amorphous InGaZnO4 of low density (4.75 g/cm³), O atom (bonded to 1 In, 1 Ga and 1 Zn; to 1 In, 1 Ga and 2 Zn without the defect; 2.56 Å from the defect) at an O vacancy (charge +2; the missing O was bonded to 1 In, 1 Ga and 1 Zn; nearest metals Zn at 2.3 Å, In at 3.3 Å, Ga at 3.3 Å and In at 3.6 Å) by HSE06 on r2SCAN geometries (remark: such values missed their lab check; a learned potential made the glass) -> quadrupole coupling C_Q of ¹⁷O -3.59 MHz